DFT results

formula	space group	method	result
L10 AuPd	-	r2SCAN, intrinsic part, bands filled at 300 K	spin Hall conductivity in r2SCAN 536 ħ/e S/cm; spin Hall conductivity in r2SCAN with the spin along its own flow 49 ħ/e S/cm
ZnZr₄Si	P4/mcc	DFT (r2SCAN)	shear modulus 52 GPa; Young's modulus 135 GPa